Calculated properties

r2SCAN+rVV10 run on rock-salt MgO supercell with 2 of its 16 Mg atoms replaced by Be, single SQS cell, (111) film strained to the TiN substrate lattice, space group P1, pseudocubic a ≤ b ≤ c (remark: this method missed its lab check; r2SCAN+rVV10 missed a lab check of how strain shifts anatase's soft mode) finished: soft-mode fraction of the ionic dielectric tensor component ε_ion,aa = 0.09
HSE06 run on V_O near the a-HfO2/a-Al2O3 interface, interface 1, depth 3.0 Å into a-HfO2, 3 hafnium neighbors (remark: one site in one model; a metastable level; this method missed its lab check) finished: (+1/0) charge transition level above the VBM of amorphous HfO2 = 3.91 eV, conduction band minimum of amorphous HfO2 minus the (+1/0) charge transition level = 1.65 eV, (+1/0) charge transition level above the VBM of amorphous Al2O3 = 4.07 eV, conduction band minimum of amorphous Al2O3 minus the (+1/0) charge transition level = 1.37 eV
r2SCAN on HSE06 geometries run on Si (silicon), O_i-Te_Si complex, charge +1, spin 1/2, about Cs symmetry, nucleus: Si with 4 Si at 2.35 to 2.36 Å, 3.63 Å from the atom with the most spin, mean of 2 alike (remark: probably depends on the cell's size; rough, as it's sensitive to the k-mesh; the isotropic part lacks core polarization) finished: ²⁹Si isotropic hf coupling (Axx + Ayy + Azz)/3 = -14.9 MHz, A_dip(²⁹Si) (A∥ = A_iso + 2A_dip) = -0.63 MHz
LDA on r2SCAN+rVV10 geometries run on polar tetragonal (P4mm) KNbO3(001) slab between the (001) faces of two short-circuited vanadium electrodes, 16 cation planes thick, ending in NbO2 below and KO above, bcc V strained to fit the film, abrupt single-domain model, polarized away from the top interface, reached by spontaneous reversal from the opposite polarity (remark: not checked against measurements; the electrode is strained by up to 5.8%; sensitive to the k-mesh; carriers spilled into the film in r2SCAN+rVV10, so barriers and fields reflect a pinned band edge, not the interface) finished: E⊥ in the film (normal to the film plane, negative if opposing P) = 0.5 MV/cm
r2SCAN+rVV10 run on wurtzite ZnO with Li on 4.17% of the cation sites and B on 4.17% of the cation sites, stress-free, one quasi-random Zn44Li2B2O48 cell, lowest unconstrained path found for polarization reversal in 48 formula units finished: V‡ per cation site = 23.04 Å^3, ratio of lattice constants c/a at the transition state = 1.605, theoretical Eg (at the transition state) = 1.3 eV
r2SCAN+rVV10 run on BCl3 adsorbed on hydroxylated monoclinic ZrO2(001), with 7.5 bridging OH per nm², coverage 0.93 per nm², intact (remark: not checked against measurements) finished: Ead (negative values indicate attraction to the surface) = -1.99 eV
r2SCAN run on amorphous InZnO_x (In/Zn = 5/1), O atom (neighbours In at 2.09 Å (which has 5 O), In at 2.11 Å (6 O), In at 2.17 Å (6 O), In at 2.40 Å (7 O); 3.95 Å from the defect) at interstitial H (charge -1; as H on metal; nearest metals In at 1.8 Å, In at 1.9 Å, Zn at 2.2 Å, Zn at 3.5 Å and In at 3.5 Å) (remark: such values missed their lab check; a learned potential made the glass; usually not the lowest form at this charge) finished: oxygen-17 quadrupolar coupling C_Q = 3.44 MHz, EFG asymmetry parameter η = 0.46
PBEsol run on anatase TiO2 co-doped with 2 Y and 1 W on Ti sites per 16 formula units, most stable of the configurations tested, unstressed, P1 space group, axes in the ideal anatase setting with a ≤ b (remark: the same calculation in PBEsol on the r2SCAN+rVV10 structure missed its lab check) finished: high-frequency dielectric constant along a = 6.21, high-frequency dielectric constant along b = 5.99, ε∞ along c = 5.56
r2SCAN+rVV10 run on perovskite CaTiO3 with 4 Na for Ca and 4 Nb for Ti in 8 formula units, one quasi-random cell, stress-free, space group P1 (remark: not checked against measurements) finished: average distance from Ca to its bonded neighbors = 2.459 Å, minimum first-shell bond length R_min of Ca = 2.307 Å, effective co-ordination number of calcium = 7.8, maximum displacement of calcium atoms from their ideal sites = 0.35 Å, average distance from Na to its bonded neighbors = 2.527 Å, minimum first-shell bond length R_min of Na = 2.313 Å
r2SCAN+rVV10 on rescaled r2SCAN geometries run on W (Pm-3n), interstitial S, most stable site, S next to 5 W, S taken from S2 gas (remark: not checked against measurements) finished: heat of solution without zero-point correction = 3.25 eV, dissolution energy with r2SCAN zero-point correction = 3.32 eV
HSE06 on r2SCAN geometries run on amorphous In-Ga-Zn oxide (In:Ga:Zn = 2:1:1), In atom (neighbours O at 2.04, 2.09, 2.30 and 2.37 Å; H at 1.73 Å; nearest metal In at 3.34 Å; 1.73 Å from the defect) at an O vacancy holding two H (charge 0; as two H on metals; the missing O was bonded to 3 In; nearest metals In at 1.9 Å, In at 2.1 Å, In at 2.3 Å, In at 3.1 Å and Ga at 3.4 Å) (remark: such values missed their lab check, which had only other elements; a learned potential made the glass) finished: ¹¹⁵In NQCC (C_Q) = -398 MHz, EFG asymmetry parameter η = 0.85
a mean-field microkinetic model on rev-vdW-DF2 (worse than guessing on published processes) run on thermal ALD of Ir on Ir(111) from Ir(cod)Cp, then O2, then CH3OH, doses: 10 Pa for 2 s then 100 Pa for 10 s then 100 Pa for 10 s, with 5 s purges, cod: 1,5-cyclooctadiene (remark: this model missed its lab check; the model has no sink for the precursor's carbon, so any that stays limits growth; rests on which adsorbates are assumed to crowd each other; the precursor may go on decomposing, so the real window may end far lower; the film may be impure; near this end, the outcome rests on a by-product's vapour pressure, which is very unsure) finished: lower limit of the ALD temperature window (scanned from 50 to 400 °C) = 325 °C
PBEsol on r2SCAN+rVV10 geometries run on slab model of the antipolar orthorhombic Pbca Hf0.5Zr0.5O2 (201) surface (free-standing, 8 cation layers), indexed with a = 10.0 Å, b = 5.2 Å, c = 5.1 Å, alternating Hf/Zr layers, coverage of 3 H2O per 75 Å² surface cell on each side (remark: the same calculation in r2SCAN+rVV10 missed its lab check) finished: surface energy γ (mean of both faces, relative to the crystal and free H2O at 0 K) = 0.5 J m-2, energy of adsorption on the initially bare film, per H2O (negative when energetically favoured) = -1.671 eV
LDA run on wurtzite AlN co-doped with Mg (8.33% of cation sites) and Ti (8.33% of cation sites), (0001) film, εxx = εyy = -2%, single SQS cell (Al40Mg4Ti4N48), lowest unconstrained switching pathway found, 48 f.u. switched (remark: not checked against measurements) finished: energy barrier for polarization reversal = 90.1 meV per formula unit
TASK on r2SCAN+rVV10 geometries run on short-circuited Mo(110)/Pca2_1-Hf0.5Zr0.5O2(001)/Mo(110) heterostructure, N = 8 cation planes, ordered solid solution, bcc Mo coherently strained to the film, abrupt single-domain slab, P measured from cubic Fm-3m fluorite, one monolayer of Ta in place of the top electrode's first plane, polarized away from the top interface (remark: not checked against measurements) finished: top-interface electron barrier change from the unmodified interface = -0.32 eV
rev-vdW-DF2 run on clean tantalum (110) surface, ordered monolayer of the phosphonic acid C4H11O3P (R-PO(OH)2 → RPO3H* + ½ H2, R = butyl), Γ = 3.72 molecules nm⁻², 2/cell (remark: this kind of calculation missed its lab check; such tilts were far too large) finished: tail tilt ⟨θ⟩ from the surface normal = 48 °
r2SCAN-D4//ωB97X-D3(BJ) run on gas-phase dissociative ionization e⁻ + SiI(NMe2)3 → SiI(NMe2)2 + NMe2⁺ (rearranged) + 2 e⁻ (remark: not checked against measurements) finished: thermodynamic threshold (T = 0 K) = 9.68 eV
r2SCAN on r2SCAN+rVV10 geometries run on Pbcn GeO2 (001) slab model (α-PbO2 prototype, 6 cation layers, no substrate), 2 HF adsorbed per side per 46 Å², (2×1) surface unit cell, indices of the 4.3 × 5.3 × 4.8 Å bulk cell (remark: not checked against measurements) finished: surface energy γ (mean of both faces, relative to the crystal and free HF at 0 K) = 0.3 J m-2, ΔE vs. bulk rutile (P42/mnm) + free HF at 0 K = 179.2 meV per cation, total energy of the uncleaved crystal relative to that of bulk rutile (space group P42/mnm) = 108.8 meV per cation, energy of adsorption on the initially bare film, per HF (negative when energetically favoured) = -1.612 eV
r2SCAN ΔSCF run on GaN (gallium(III) nitride), Li_i-Ca_Ga complex, charge 0, atom: Ca with 4 N at 2.22 to 2.24 Å, part of the defect (remark: such values missed their lab check, which had only other elements) finished: Ca 2p binding energy minus that of calcium substituting for gallium in charge state -1 = 0.42 eV, initial-state contribution to the Ca 2p core-level shift relative to substitutional Ca on the Ga site in charge state -1 = 0.39 eV, final-state contribution to the Ca 2p core-level shift relative to Ca on the Ga site in charge state -1 = 0.03 eV
r2SCAN-D4//ωB97X-D3(BJ) run on gas-phase oxygen transfer Pt(acac)2 + N2O → PtO(acac)2 + N2, acac: acetylacetonate (remark: the same calculation in ωB97M-V missed its lab check on activation energies; a far lower saddle may exist) finished: ΔH‡(298 K) relative to separated reactants on the singlet surface = 171.9 kJ mol⁻¹
r2SCAN with half a core hole run on amorphous In-Ga oxide (In:Ga = 1:5), O atom (neighbours Ga at 1.80 Å (which has 4 O), Ga at 1.85 Å (5 O), Ga at 1.93 Å (5 O)), defect-free, quenched sample 1, 1 eV broadening, energy scale calibrated to ZnO's measured peak (remark: such values missed their lab check; a learned potential made the glass) finished: rising-edge energy at 0.25 Mb in the O K-edge absorption spectrum = 533.39 eV, centre of gravity of the oxygen K-edge X-ray absorption spectrum over 528–548 eV = 539.75 eV, 1st peak energy in O K-XANES (of 3 peaks) = 535.0 eV, energy of the 2nd of 3 maxima in the oxygen K-edge X-ray absorption spectrum = 538.5 eV, hν at O K-edge XAS peak 3 of 3 = 542.2 eV
r2SCAN on r2SCAN+rVV10 geometries run on (0001)-oriented hexagonal La2O3 with a hydroxylated surface carrying 10.0 OH sites per nm², adsorbed product of the step O-H* + AlMe2Cl → O-AlMeCl* + CH4, θ = 0.83 nm⁻² (remark: one of several forms of this termination; the surface is metastable, as it has a lower form; the product may have lower forms) finished: adsorption-induced vacuum level shift ΔE_vac (relative to the surface without adsorbate) = 0.78 eV
r2SCAN run on amorphous In-Ga oxide (In:Ga = 2:1), In atom (bonded to 5 O; 2.82 Å from the defect) at an O vacancy (charge +2; the missing O was bonded to 4 In; nearest metals In at 2.3 Å, In at 2.4 Å, In at 2.5 Å, In at 2.8 Å and In at 3.0 Å) (remark: such values missed their lab check, which had only other elements; a learned potential made the glass) finished: ¹¹⁵In NQCC (C_Q) = 314 MHz, EFG asymmetry parameter η = 0.75
HISS run on Mo on Al's site near the interface of amorphous Al2O3 on amorphous InGaZnO4, 0.6 Å into the amorphous Al2O3 from interface 2, at a site bonded to 4 O (remark: one site in one model; includes a wider rearrangement of the stack; not converged with the cell's size; an unsure charge correction; the same calculation in HSE06 missed its lab check) finished: (+3/+2) charge transition level above the VBM of amorphous InGaZnO4 = 2.78 eV